Q: What does r2SCAN with half a core hole give for an O atom (neighbours Ga at 1.84 Å (which has 4 O), Zn at 2.00 Å (4 O), Zn at 2.10 Å (5 O), Zn at 2.22 Å (5 O)) in amorphous InGaZnO4 (defect-free, quenched sample 5, 1 eV broadening, energy scale calibrated to ZnO's measured peak) (remark: not checked against measurements; a learned potential made the glass)?
A: The X-ray absorption cross-section σ at O K-edge peak 1 of 4 is 1.34 Mb, the σ_abs at O K-edge peak 2 of 4 is 0.86 Mb, the σ_abs at the 3rd of 4 O K-edge peaks is 0.65 Mb and the O K-edge XAS peak cross-section (peak 4 of 4) is 0.48 Mb.